Simulation summary

Compound; Symmetry; Case; Functional; Remark; Surface energy [J/m²]
Ca2AlSi; Amm2; (010) surface, 19.9 Å film; r²SCAN+D3(BJ)-ATM; -; 1.08
AlZn₄Cu₄; I4/mmm; (100) face, slab thickness = 7.8 Å; PET-MAD-S 1.6 (machine-learned potential); -; 1.39
CeSr₂O₄; Pbam; (100) face, slab thickness = 15.2 Å; PBEsol; -; 1.13
Al₂NiY; Cmmm; (100) face, slab thickness = 6.2 Å; r²SCAN; -; 1.58
Mo₂Ti₃WC₆; C2/m; (100) face, slab thickness = 9.2 Å; vdW-DF3-opt2; doubtful: it includes the strain energy of another functional's geometry; 3.35
tolovkite (IrSbS); P2₁3; (001) face, slab thickness = 6.0 Å; PBEsol; -; 1.24
Zn₂HgS₂Se; R3m; (112̄0) face, slab thickness = 5.9 Å; r²SCAN; -; 0.30
AlMoTiC; P6₃mc; (112̄0) face, slab thickness = 4.5 Å; HISS; doubtful: it includes the strain energy of another functional's geometry; 2.76
RuNiBaGe₂; I4̄m2; (100) face, slab thickness = 6.1 Å; HSE06; doubtful: it includes the strain energy of another functional's geometry; 1.22
In₂Se; P3̄m1; (101̄0) face, slab thickness = 10.5 Å; PBEsol; -; 0.34
FeCo2Pt5Ni2; P4/mmm; (110) surface, 3.8 Å film; PBEsol; -; 2.48
Ni₃Pd; P4/mmm; (110) face, slab thickness = 3.6 Å; PBEsol; -; 2.26
ScPt2Zn; P63/mmc; (10-10) surface, 11.1 Å film; HSE06; doubtful: it includes the strain energy of another functional's geometry; 1.94
Cd₂STe; R3m; (112̄0) face, slab thickness = 6.5 Å; PBEsol; -; 0.30
CuNi₃Co₂; P3̄m1; (0001) face, slab thickness = 6.1 Å; PBEsol; -; 2.09
GaInPSb; Pmm2; (100) face, slab thickness = 10.5 Å; r²SCAN; -; 0.43
MoW₄Nb; Amm2; (010) face, slab thickness = 9.5 Å; PBEsol; doubtful: the cells may differ in a second way, such as a distortion that only some of them made, so their differences needn't come from the stated change; 4.01
Al₅Pd₂Ba; Immm; (010) face, slab thickness = 14.6 Å; r²SCAN; -; 1.15
TaGaO₄; C2/m; (001) face, slab thickness = 19.1 Å; r²SCAN+rVV10; doubtful: it includes the strain energy of another functional's geometry; 0.75
Rh₅Si₃; Pbam; (010) face, slab thickness = 5.1 Å; PBEsol; -; 2.26
Mo₆Ta; I4/mmm; (100) face, slab thickness = 4.7 Å; r²SCAN; -; 3.55
HfTlSe₂Cl; P2₁/m; (001) face, slab thickness = 8.5 Å; N12; doubtful: it includes the strain energy of another functional's geometry; 0.03
BaLi₄As₂; R3̄m; (101̄1) face, slab thickness = 11.4 Å; PBEsol; -; 0.54
AuAg3; Cmcm; (001) surface, 9.4 Å film; BLYP; doubtful: it includes the strain energy of another functional's geometry; 0.52
AlNiRuNb; F4̄3m; (110) face, slab thickness = 4.3 Å; HSE06; doubtful: it includes the strain energy of another functional's geometry; 2.09
Ga₂InSb₃; Cmc2₁; (110) face, slab thickness = 8.6 Å; MACE-MPA-0 (machine-learned potential); -; 0.37
ZrTiSiGe; Pm; (010) surface, 5.5 Å film; vdW-DF3-opt2; doubtful: it includes the strain energy of another functional's geometry; 1.86
GaMg; P6̄m2; (112̄0) face, slab thickness = 7.9 Å; r²SCAN; -; 0.66
Al₅PAsSb₃; Imm2; (010) face, slab thickness = 8.4 Å; PET-MAD-S 1.6 (machine-learned potential); -; 0.70
Hg2ZnS3; Cmc21; (100) surface, 12.1 Å film; PET-OMat-S (machine-learned potential); -; 0.16
Bi₂AgS₃Cl; P2₁/m; (010) face, slab thickness = 6.0 Å; LAK; doubtful: it includes the strain energy of another functional's geometry; 0.47
InZn₂Au₂; P4/mbm; (100) face, slab thickness = 7.8 Å; r²SCAN+SOC; -; 0.72